Simulation summary

* cyclo-[CH2CH2CH2CH2CH2CH] on Al-terminated RuAl(100): rev-vdW-DF2 Bader net charge Q_ads -0.82 e, ΔWF on adsorption, 1.07 nm² per adsorbate 0.16 eV, ω_max of the adsorbate (harmonic) 2961 cm^-1
* N(CH3)2 on Al/Ni-terminated NiAl(110) in the presence of preadsorbed chlorine (7.5 × 10¹⁴ atoms/cm²), supercell area of 0.94 nm²: RPBE//rev-vdW-DF2 (remark: the same calculation in rev-vdW-DF2 missed its lab check on clean surfaces) formation energy relative to CH4(g), NH3(g) and H2(g) 3.28 eV, ΔE_ads relative to the clean surface (positive = weaker adsorption) 0.66 eV
* gas-phase reaction Be(OH)2 → Be(OH) + OH: r²SCAN-D4//PBE0-D3(BJ) (remark: not checked against measurements) BDE at 298 K 552.6 kJ/mol
* clean anatase TiO2(101) with adsorbed CF2, adsorbed as the whole molecule, 0.86 per square nanometre: r²SCAN+rVV10 (remark: at best metastable, as a reacted form is lower in r2SCAN+rVV10) sum of the net atomic Bader charges over the adsorbate 0.22 e, change in vacuum level on adsorption 0.40 eV
* SrTiO3 (perovskite, 4 f.u. cell, 1 Hf in place of Ti), (111)-oriented film under -2% biaxial strain, space group P1, pseudocubic axes with a ≤ b ≤ c: r²SCAN+rVV10 (remark: not checked against measurements; for one orientation of the dopants) a-axis length 3.895 Å, unit cell parameter b 3.905 Å, c-axis lattice constant 3.935 Å, volume per f.u. 59.80 Å³, average cation–anion–cation bond angle between linked octahedra 167.0 °, maximum absolute deviation of the lattice angles α, β, γ from 90° 1.5 °
* InGaZnO4 in the amorphous state, mean spectrum of 8 random O atoms, quenched sample no. 6, free of defects, convolved with a 1 eV broadening function, energies calibrated on the observed peak of ZnO: LAK with a full core hole on r²SCAN geometries (remark: not checked against measurements; a learned potential made the glass) O K-edge peak absorption cross section (single peak) 1.01 Mb
* the gas-phase dissociation SiF(NMe2)3 → SiF(NMe2)2 + NMe2: ωB97M-V//ωB97X-D3(BJ) (remark: not checked against measurements) BDE at 0 K 4.43 eV
* monoclinic HfO2 (space group P21/c), interstitial O next to interstitial O, in its lowest form at each charge: r²SCAN (remark: not checked against measurements) minimum eigenvalue of the elastic dipole tensor P(q = +2), electron chemical potential at the VBM (positive for a defect that expands the host) 4.8 eV, middle of the three eigenvalues of the elastic dipole P, charge state q = +2, Fermi level pinned at the VBM, P > 0 for expansion 13.3 eV, highest elastic dipole principal value for the defect with charge +2, Fermi level at the top of the valence band (expansion positive) 16.6 eV